{"compound": "Ta2NbWSi8", "space_group": "#10", "system": "vanadium substitutional on Ta (site 2 of 2), 1 in 8", "method": "r2SCAN+D3(BJ)+SOC", "density of states within about 0.4 eV of the Fermi energy [states/eV per atom]": 0.232}
{"compound": "ZrNbMn4", "space_group": "#216", "system": "point defect Ti_Nb, 1 in 4", "method": "N12", "density of states within about 0.4 eV of the Fermi energy [states/eV per atom]": 1.349, "spin polarisation in the vicinity of the Fermi level [%]": 13.54, "net spin magnetisation per cell [Bohr magnetons]": 11.03, "largest single-site spin moment (m_max) [Bohr magnetons]": 0.862}
{"compound": "tantalum dioxide", "space_group": "#88", "system": "point defect Nb_Ta, 1 in 8", "method": "DFT-PBEsol", "density of states within about 0.4 eV of the Fermi energy [states/eV per atom]": 0.165}
{"compound": "K3Ag3Os3I2Cl16", "space_group": "#1", "system": "close pair", "method": "MACE-MPA-0 (machine-learned potential)", "E_int of the pair (< 0 for attraction) [eV]": 0.056}
{"compound": "Ca2Pd3(100) surface", "space_group": "#127", "system": "10.5 Å film", "method": "MS-PBEl", "work function [eV]": 2.91}
{"compound": "MnPt3Cu(110) surface", "space_group": "#63", "system": "7.6 Å film", "method": "AM05", "remark": "not the ground state", "density of states within about 0.2 eV of the Fermi energy [states/eV per atom]": 0.848, "spin polarisation in the vicinity of the Fermi level [%]": 20.00, "largest single-site spin moment (m_max) [Bohr magnetons]": 4.214}
{"compound": "HfCuSn", "space_group": "#157", "system": "point defect Li_Cu, 1 in 9", "method": "DFT-r2SCAN", "density of states within about 0.4 eV of the Fermi energy [states/eV per atom]": 0.406}
{"compound": "Co5IrCu2Al6", "space_group": "#6", "method": "DFT-r2SCAN", "remark": "doubtful", "cell volume per atom [Å^3/atom]": 12.8}